| Crystal | System | Theory | Remark | Result |
|---|---|---|---|---|
| second transition state (TS2) in the mechanism by which HF cleaves the Si–O bond of Si(OSiH3)(OH)F-OSiH3 (a cluster representing SiO2) in water | 3 further explicit waters, etchant at 1 mol/L, associative path; at this point: H transfer | B3LYP-D4/C-PCM | - | Si–O distance to the leaving group 1.816 angstrom; magnitude of the imaginary frequency ν‡ 503 cm^-1 |
| cyclopentadienyl adsorbates on nickel (111) | 0.85 nm² cell | optB88-vdW//rev-vdW-DF2 | not checked against measurements | average formation energy per adsorbate at a coverage of 1.2 nm⁻², relative to gas-phase CH4 and H2 4.25 eV; average formation energy per adsorbate at a coverage of 2.4 nm⁻², relative to gas-phase CH4 and H2 4.45 eV; average formation energy per adsorbate at a coverage of 3.5 nm⁻², relative to gas-phase CH4 and H2 4.67 eV |
| gaseous HfCl4(OH2)⁻ | doublet, anion of: aquatetrachlorohafnium | ωB97X-D3(BJ) | - | zero-point vibrational energy 0.802 eV; min. harmonic vib. freq. 47 cm^-1; highest harmonic frequency 3782 cm^-1 |
| clean W(110) surface | reaction MoF6 → MoF5* + F* at a full inhibitor layer of bis(dimethylamino)dimethylsilane (bound by SiMe2(NMe2)2 → SiC4H12N* + C2H6N*; 1.3 per nm²), 1.48 nm² cell | optB88-vdW//r2SCAN+rVV10 | not checked against measurements; an unconfirmed saddle; other bonds change too; the inhibitors move aside, over an unknown barrier | ΔE_TS (vs. separated reactants) -2.48 eV; activation barrier from the adsorbed state 0.06 eV; inhibitor-induced shift in transition-state energy (inhibited minus uninhibited surface, each at its best site) 0.22 eV |